Calculated properties

HSE06 predicts that a regular Si-Si bond near the interface of SiO2 on Si(001) under 1.5% biaxial compression (1.5 Å into Si from interface 1, site bonded to 1 O and 3 Si) (remark: one site in one model) has a net spin moment (charge state 0) of 0.00 μB and a shortest distance across the vacancy, Si-Si (charge state 0) of 2.30 Å.
HSE06 gives an O vacancy with added 2 H near the interface of amorphous SiO2 on amorphous InGaZnO4 (0.8 Å into the amorphous InGaZnO4 from interface 1) (remark: one site in one model; the passivant doesn't stay bonded at the defect) a net spin moment (charge state +3) of 1 μB and a largest Hirshfeld spin of one atom, on In (charge state +3) of 0.51 μB.
HSE06 gives a near-interface O_i at the GaN(0001)/Al2O3 interface (3.1 Å into the amorphous Al2O3 from interface 1, the Ga face, (0001), of GaN against Al2O3, bonded to 2 Al + 1 O at charge 0, bonded to 3 Al at charge -2) (remark: one site in one model) a net spin moment (charge state -2) of 0.00 μB, a length of the O atom's shortest bond, to Al (charge state -2) of 1.719 Å and an intrinsic atomic orbital (IAO) charge of the O atom (charge state -2) of -0.91 e.
HSE06 predicts that a vacant Si site near the boundary between Si4O5N2 and a Si(001) substrate (site with 4 bonded Si neighbours, 5.0 Å into Si from interface 2) (remark: one site in one model) has a net spin moment (charge state +2) of 0.00 μB and a shortest distance across the vacancy, Si-Si (charge state +2) of 2.60 Å.
HSE06 predicts that vanadium on W's site beside O on Se's site in free-standing monolayer 2H-WSe2 (remark: such sites, shapes and spins missed their lab check) has a net spin moment (charge +1) of 2 μB, a distance from the V atom to its nearest neighbour, O (charge +1) of 2.01 Å, a Bader charge of the V atom (charge +1) of 1.41 e, a distance from the O atom to its nearest neighbour, V (charge +1) of 2.01 Å, a Bader charge of the O atom (charge +1) of -1.18 e and a net spin moment (charge 0) of 1 μB.
HSE06 gives a Si dangling bond (backed by two Ge and one Si) with added OH near the interface of HfO2/SiO2 on Si0.75Ge0.25(001) strained to Si (depth 0.6 Å in Si0.75Ge0.25, interface 4 = lower (001) Si0.75Ge0.25 face meeting SiO2) (remark: one site in one model) a net spin moment (charge state 0) of 0.00 μB.
r²SCAN+rVV10 predicts that one Ta atom on free-standing 1H-MoS2 single layer with one column of S (upper and lower) substituted by O (at the global energy minimum) (remark: a lower state that displaces an atom of the sheet isn't counted) has a net spin moment of 1 μB.
HSE06 gives interstitial H atom in the vicinity of the a-HfO2/a-InGa3Zn2O8 interface (within amorphous HfO2, 3.8 Å off interface 2, attached to 1 O in charge state q = +1, to 3 Hf in charge state q = -1) (remark: one site in one model) a net spin moment (charge state +1) of 0.00 μB, a length of the H atom's shortest bond, to O (charge state +1) of 0.979 Å and an intrinsic atomic orbital (IAO) charge of the H atom (charge state +1) of 0.37 e.
HSE06 gives O-vacancy defect near the interface of an amorphous ZrO2 film on amorphous Al2O3 (a-ZrO2 side, 3.1 Å from interface 2, site with 2 Zr nearest neighbors) (remark: one site in one model) a net spin moment (charge state +1) of 1 μB, a shortest distance across the vacancy, Zr-Zr (charge state +1) of 4.77 Å and a largest Hirshfeld spin of one atom, on Zr (charge state +1) of 0.52 μB.
HSE06 predicts that a Ga dangling bond (backed by three N) with Si in place of the Ga near the interface of Si3N4 on the polar faces of GaN (in the GaN, 0.6 Å away from interface 1 with Si3N4, gallium face (0001)) (remark: one site in one model) has a net spin moment (charge state 0) of 0.00 μB, a length of the Si atom's shortest bond, to N (charge state 0) of 1.857 Å and an intrinsic atomic orbital (IAO) charge of the Si atom (charge state 0) of 0.79 e.
HSE06 predicts that an O vacancy with added Cl near the interface of amorphous Al2O3 on amorphous In3GaZn2O8 (0.4 Å into the amorphous In3GaZn2O8 from interface 1) (remark: one site in one model) has a net spin moment (charge state +1) of 0.00 μB, a length of the Cl atom's shortest bond, to Zn (charge state +1) of 2.458 Å and an intrinsic atomic orbital (IAO) charge of the Cl atom (charge state +1) of -0.34 e.
HSE06 gives an O vacancy plus added NH near the interface between amorphous Al2O3 and the amorphous InGa3Zn2O8 beneath it (depth in a-Al2O3 = 0.7 Å, relative to interface 1) (remark: one site in one model) a net spin moment (charge state 0) of 0.00 μB.